Computed values

We ran LAK on r2SCAN geometries on an O atom (bonded to 2 In and 1 Zn; to 2 In and 2 Zn without the defect; 3.95 Å from the defect) at interstitial H (charge -1; as a hydroxyl; nearest metals In at 2.6 Å, In at 2.7 Å, In at 2.7 Å, Zn at 2.9 Å and Zn at 3.1 Å) in amorphous InZnO_x (In/Zn = 1/1) (remark: such values missed their lab check; a learned potential made the glass; metals trap two of the electrons, and in HSE06 such forms are almost never as stable as charge +1; includes a lasting rearrangement of the glass) and found that its ¹⁷O quadrupole coupling constant (C_Q) is 2.24 MHz.
When an O atom (bonded to 1 Ga and 3 Zn; 3.24 Å from the defect) at an O vacancy (charge +2; the missing O was bonded to 1 Ga and 2 Zn; nearest metals Zn at 2.4 Å, Zn at 2.6 Å, Ga at 2.8 Å, Ga at 3.4 Å and Ga at 3.4 Å) in amorphous multicomponent oxide with In, Ga and Zn cations in a mole ratio of 1:3:2 is calculated with LAK on r2SCAN geometries (remark: such values missed their lab check; a learned potential made the glass), the ¹⁷O quadrupole coupling constant (C_Q) is 1.87 MHz.
When an O atom (bonded to 1 Ga and 2 Zn; to 1 Ga and 3 Zn without the defect; 2.96 Å from the defect) at an O vacancy (charge +2; the missing O was bonded to 2 In, 1 Ga and 1 Zn; nearest metals Zn at 2.5 Å, In at 2.5 Å, Ga at 2.7 Å, In at 2.8 Å and Zn at 3.1 Å) in amorphous InGaZnO₄ is calculated with r2SCAN meta-GGA (remark: such values missed their lab check; a learned potential made the glass), the ¹⁷O quadrupole coupling constant (C_Q) is 4.27 MHz and the asymmetry parameter η of the electric field gradient tensor is 0.67.
When an O atom (bonded to 3 Ga and 1 Zn; 4.00 Å from the defect) at interstitial H (charge +1; as a hydroxyl; nearest metals Ga at 2.5 Å, Zn at 2.6 Å, Ga at 2.8 Å, Ga at 3.4 Å and Zn at 3.5 Å) in amorphous GaZnO_x (Ga/Zn = 5/1) is calculated with LAK on r2SCAN geometries (remark: such values missed their lab check; a learned potential made the glass; includes a lasting rearrangement of the glass), the ¹⁷O quadrupole coupling constant (C_Q) is -1.70 MHz.
When an O atom (bonded to 2 Ga and 1 Zn; 3.38 Å from the defect) at interstitial H (charge -1; as a hydroxyl; nearest metals Zn at 2.4 Å, Zn at 2.5 Å, Ga at 2.8 Å, Ga at 2.9 Å and Zn at 2.9 Å) in amorphous multicomponent oxide with In, Ga and Zn cations in a mole ratio of 1:3:6 is calculated with HSE06 on r2SCAN geometries (remark: such values missed their lab check; a learned potential made the glass; it may ionize in a larger cell; metals trap two of the electrons, and in HSE06 such forms are almost never as stable as charge +1), the ¹⁷O quadrupole coupling constant (C_Q) is 5.80 MHz.
We ran LAK on r2SCAN geometries on an O atom (bonded to 1 In and 3 Zn at 1.94 to 2.18 Å) in amorphous InZnO_x (In/Zn = 1/3) (melt-quench model no. 1, without defects) (remark: such values missed their lab check; a learned potential made the glass) and found that its ¹⁷O quadrupole coupling constant (C_Q) is 3.14 MHz.
We ran LAK on r2SCAN geometries on an O atom (bonded to 1 In, 1 Ga and 1 Zn; 2.84 Å from the defect) at interstitial H (charge +1; as a hydroxyl; nearest metals Ga at 2.4 Å, In at 2.5 Å, Ga at 2.7 Å, Ga at 2.8 Å and In at 3.2 Å) in amorphous In-Ga-Zn oxide (In:Ga:Zn = 2:2:1) (remark: such values missed their lab check; a learned potential made the glass; the sign means little, as η is near 1) and found that its ¹⁷O quadrupole coupling constant (C_Q) is 4.59 MHz.
When an O atom (bonded to 3 In and 1 Zn at 2.05 to 2.23 Å) in amorphous multicomponent oxide with In, Ga and Zn cations in a mole ratio of 2:1:1 (melt-quench model no. 7, without defects) is calculated with r2SCAN with semicore states (remark: such values missed their lab check; a learned potential made the glass), the ¹⁷O quadrupole coupling constant (C_Q) is 2.99 MHz.
We ran LAK on r2SCAN geometries on an O atom (bonded to 2 Ga and 1 Zn at 1.81 to 1.91 Å) in amorphous multicomponent oxide with In, Ga and Zn cations in a mole ratio of 1:1:2 (melt-quench model no. 4, without defects) (remark: such values missed their lab check; a learned potential made the glass) and found that its ¹⁷O quadrupole coupling constant (C_Q) is 5.50 MHz.
When an O atom (bonded to 2 In and 1 Zn at 1.90 to 2.07 Å) in amorphous multicomponent oxide with In, Ga and Zn cations in a mole ratio of 1:1:4 (melt-quench model no. 2, without defects) is calculated with HSE06 on r2SCAN geometries (remark: such values missed their lab check; a learned potential made the glass), the ¹⁷O quadrupole coupling constant (C_Q) is 4.75 MHz.
When an O atom (bonded to 3 In; 3.05 Å from the defect) at interstitial H (charge -1; as H on metal; nearest metals Ga at 1.7 Å, In at 1.7 Å, Ga at 2.6 Å, In at 2.9 Å and In at 3.4 Å) in amorphous InGaO_x (In/Ga = 3/1) is calculated with HSE06 on r2SCAN geometries (remark: such values missed their lab check; a learned potential made the glass; usually not the lowest form at this charge; includes a lasting rearrangement of the glass), the ¹⁷O quadrupole coupling constant (C_Q) is 5.29 MHz.
When an O atom (bonded to 1 In and 2 Ga; 2.97 Å from the defect) at interstitial H (charge -1; as H on metal; nearest metals In at 1.9 Å, In at 2.0 Å, Ga at 2.6 Å, In at 2.9 Å and Ga at 3.4 Å) in amorphous InGaO_x (In/Ga = 1/1) is calculated with LAK on r2SCAN geometries (remark: such values missed their lab check; a learned potential made the glass; usually not the lowest form at this charge; includes a lasting rearrangement of the glass), the ¹⁷O quadrupole coupling constant (C_Q) is -3.96 MHz.
We ran r2SCAN meta-GGA on an O atom (bonded to 2 In and 2 Zn; 3.25 Å from the defect) at an O vacancy (charge 0; the missing O was bonded to 2 In, 1 Ga and 1 Zn; nearest metals Ga at 1.8 Å, In at 2.1 Å, In at 2.1 Å, Zn at 2.5 Å and Ga at 3.5 Å) in amorphous In-Ga-Zn oxide (In:Ga:Zn = 5:1:3) (remark: such values missed their lab check; a learned potential made the glass) and found that its ¹⁷O quadrupole coupling constant (C_Q) is 1.87 MHz and its asymmetry parameter η of the electric field gradient tensor is 0.12.
When an O atom (bonded to 2 In and 1 Zn at 1.90 to 2.08 Å) in amorphous multicomponent oxide with In, Ga and Zn cations in a mole ratio of 3:2:1 (melt-quench model no. 1, without defects) is calculated with LAK on r2SCAN geometries (remark: such values missed their lab check; a learned potential made the glass), the ¹⁷O quadrupole coupling constant (C_Q) is 4.21 MHz.
When an O atom (bonded to 4 Ga at 2.00 to 2.05 Å) in amorphous Ga2O3 (defect-free, quenched sample 4) is calculated with HSE06 on r2SCAN geometries (remark: such values missed their lab check; a learned potential made the glass), the ¹⁷O quadrupole coupling constant (C_Q) is -1.18 MHz.
We ran HSE06 on r2SCAN geometries on an O atom (bonded to 3 In and 1 Zn at 2.03 to 2.31 Å) in amorphous In-Ga-Zn oxide (In:Ga:Zn = 4:2:3) (defect-free, quenched sample 1) (remark: such values missed their lab check; a learned potential made the glass) and found that its ¹⁷O quadrupole coupling constant (C_Q) is 2.86 MHz.
We ran HSE06 on r2SCAN geometries on an O atom (bonded to 3 In and 1 Zn; 3.12 Å from the defect) at an O vacancy (charge 0; the missing O was bonded to 3 In; nearest metals In at 1.9 Å, In at 2.5 Å, In at 2.5 Å, In at 3.1 Å and In at 3.3 Å) in amorphous InZnO_x (In/Zn = 5/1) (remark: such values missed their lab check; a learned potential made the glass; it may ionize in a larger cell) and found that its ¹⁷O quadrupole coupling constant (C_Q) is 1.16 MHz.
We ran r2SCAN with semicore states on an O atom (bonded to 2 In and 1 Ga at 1.82 to 2.13 Å) in amorphous In-Ga-Zn oxide (In:Ga:Zn = 3:1:1) (defect-free, quenched sample 3) (remark: such values missed their lab check; a learned potential made the glass) and found that its ¹⁷O quadrupole coupling constant (C_Q) is 4.20 MHz.
We ran LAK on r2SCAN geometries on an O atom (bonded to 1 In and 3 Zn at 1.95 to 2.27 Å) (the higher in coupling of 2 such) in amorphous InZnO_x (In/Zn = 1/2) (melt-quench model no. 2, without defects) (remark: such values missed their lab check; a learned potential made the glass) and found that its ¹⁷O quadrupole coupling constant (C_Q) is -2.18 MHz.